DFT results

CuFeSe2 (space group P-42m), neutral missing Cu atom (v_Cu) (6-fold site), 32-atom cell / PBEsol+DMFT / max. long-lived d moment (PM state) 2.440 μB / maximum equal-time d-shell moment 2.767 μB
B4Ir5La2 (space group Fmmm), Ru-for-Ir substitution (Ru_Ir) (site 2 of 3), 1 in 15 / DFT (r2SCAN) / lattice parameter a 5.564 Å / lattice constant b 10.05 Å / cell length c 11.38 Å / doped-site bond distance d_avg, averaged over the 4 nearest neighbours 2.188 Å / ΔV/V (per-atom volumes) -0.065 %